{"compound": "tetragonal CuSiP₂", "space_group": "I4̄2d", "method": "r2SCAN", "energy of formation [eV per atom]": -0.17}
{"compound": "Ni3Si", "space_group": "I4/mmm", "method": "r2SCAN", "states at the Fermi level [per eV per atom]": 1.03}
{"compound": "trigonal K₂Ga₂O₇B₂", "space_group": "P321", "method": "HSE06", "calculated least direct gap [eV]": 5.71, "calculated band gap with spin-orbit coupling [eV]": 5.70}
{"compound": "rhombohedral TiSc₃Ag₃Te₈", "space_group": "R3̄m", "method": "r2SCAN+rVV10", "electrons per atom (filled shells, Te 5s)": 1.8, "band centre from the Fermi level (filled shells, Te 5s) [eV]": -11.35, "electrons per atom (filled shells, Te 5p)": 4.7, "band centre from the Fermi level (filled shells, Te 5p) [eV]": -2.92}
{"compound": "orthorhombic Rh₃Ca₂P₃", "space_group": "Immm", "method": "r2SCAN", "bulk modulus [GPa]": 131}
{"compound": "monoclinic Fe₂YO₄", "space_group": "C2/m", "method": "r2SCAN+U", "mean Bader charge (Y) [e]": 2.24, "mean Bader charge (Fe) [e]": 1.66, "mean Bader charge (O) [e]": -1.39}
{"compound": "tetragonal Sr₂Ba₂P₂O", "space_group": "I4/mmm", "method": "r2SCAN+rVV10", "electron mass (in the ab plane) [m_e]": 0.22, "electron mass (along c) [m_e]": 1.0}
{"compound": "rhombohedral SmKS₂", "space_group": "R3̄m", "method": "r2SCAN+rVV10", "electron mass (in the ab plane) [m_e]": 0.50, "electron mass (along c) [m_e]": 0.72}
{"compound": "tetragonal In₄Pt₄Pd₅", "space_group": "I4/m", "method": "r2SCAN", "resistivity times mean free path along worst axis [×10⁻¹⁶ Ω m²]": 16.1}
{"compound": "trigonal V₂GdCs₃O₈", "space_group": "P3̄m1", "method": "r2SCAN", "electron density of states mass [m_e]": 1.3, "effective density of conduction states at 300 K [per cm³]": 3.9e+19, "distance to the next conduction band of its spin [eV]": 0.00, "distance to the conduction bottom of the other spin [eV]": 0.11, "hole mass [m_e]": 5.2, "hole density of states mass [m_e]": 5.5}
{"compound": "hexagonal PuB₂", "space_group": "P6/mmm", "method": "r2SCAN", "mean Bader charge (Pu) [e]": 1.18, "mean Bader charge (B) [e]": -0.59}
{"compound": "monoclinic PuRbCl₅", "space_group": "C2/c", "method": "r2SCAN+rVV10", "energy of formation [eV per atom]": -2.19}